amorphous InGaZnO<sub>4</sub>, 13 O atoms (those within 4 Å of the defect) at an O vacancy holding one H (charge -1; as H on metal; the missing O was bonded to 3 In and 1 Zn; nearest metals Zn at 1.7 Å, In at 2.0 Å, In at 2.3 Å, In at 2.3 Å and Zn at 3.0 Å); DFT (r2SCAN) (remark: not checked against measurements; a learned potential made the glass; it may ionize in a larger cell; metals trap two of the electrons, and in HSE06 such forms are almost never as stable as charge +1; without the cell's charged background, about 0.2 eV higher per unit of positive charge); mean initial-state chemical shift in O 1s binding energy with respect to the same sites in the defect-free host: -0.05 eV